DFT results

* polar o-ZrO2 with 18.8% of the cations replaced by Fe and 4.69% of the O sites left vacant as compensation, at zero stress, single quasirandom Zr26Fe6O61 supercell without domain walls, tensor axes: 1 long axis, 3 along P (P = 0 in fluorite): HSE (remark: not checked against measurements) d33 -4.7 pm/V, d31 -8.8 pm/V, d32 -2.5 pm/V, d15 -12.0 pm/V, d24 8.2 pm/V, effective thin-film piezoelectric constant d33,f, clamped in plane, along c -6.67 pm/V